DFT results

Q: What does DD-RSH-CAM give for phosphorus substituting for oxygen in HfO2 (hafnium oxide) (P42/nmc) (remark: this charge state isn't settled)?
A: The distance from the P atom to its nearest neighbour, O (charge +7) is 1.64 Å, the displacement of the P atom from the lattice site (charge +7) is 1.64 Å, the distance from the P atom to its nearest neighbour, Hf (charge -1) is 2.40 Å and the displacement of the P atom from the lattice site (charge -1) is 0.34 Å.